Pb7S5Se2 (C2/m) by HSE06 hybrid DFT → calculated E_gap 0.84 eV
HgSe (P3_221), +1.6% uniaxial strain along [1-100] by DD-r2SCANH → calculated E_gap 2.18 eV [experimental value: unstrained HgSe (F-43m): band gap = 0.0 eV (zero-gap material)]
Pd3Ni2AgIn2 (R3m) by PBEsol+DMFT → calculated E_gap 0.00 eV
MoCoGaC (P-6m2) by HSE06 hybrid DFT → Debye temperature derived from elastic moduli 518.2 K
BaSrSnO4 (Cmcm) by rigid-ion Morse (force field) (remark: without LO-TO splitting) → ω_max(Γ) 835 cm⁻¹
UNi5Al2 (I4/mmm) by DFT (PBEsol) → net magnetization 0.14 μ_B/atom
Ru5Ni3 (Cmmm) by SevenNet-0 (machine-learned potential) → lowest optical phonon frequency at Γ (imaginary shown as negative) 42.26 cm⁻¹
InGaAl5P7 (R3m), -1% biaxial strain in the (0001) plane by DFT (PBEsol) → atomic volume 20.8 A^3/atom